Computed values

[DD-r²SCAN] rhombohedral LaAlO3 (R-3c), N on O's site, in its lowest form at each charge (remark: rough, as the host's stress is far from linear; not checked against measurements): pressure coefficient of the transition level's height above the valence band (0/-1) = 3 meV/GPa, pressure coefficient of the transition level's depth below the conduction band (0/-1) = -11 meV/GPa
[r2SCAN] quartz (silica) (P3221, #154), C–F complex (C_Si–F_O), ground-state structure at each charge state q (remark: depends on the cell's size; its two charges lie on unlike sites or axes; not checked against measurements): pressure coefficient of the transition level's height above the valence band (0/-1) = -164 meV/GPa, pressure coefficient of the transition level's depth below the conduction band (0/-1) = 257 meV/GPa